Calculated properties

We ran r2SCAN+rVV10 on the band of the antisymmetric Si-O stretch of O bonded to two Si (mixed with the O-C stretch of CH3 bonded to O; one mode per cell) at the reacting site after the step O-H* + SiPh(OMe)3 → O-SiPh(OMe)2* + MeOH on a-SiO₂ (4.1 OH/nm²) (1.5 nm² cell) (remark: one small patch, and a learned potential made the glass; the product may have lower forms) and found that its mean length of the bonds involved in the stretch is 1.639 Å, its interatomic force constant along the bond axis, from the Cartesian Hessian is 22.9 eV/Å² and its band composition (share of the assigned motion) is 63 %.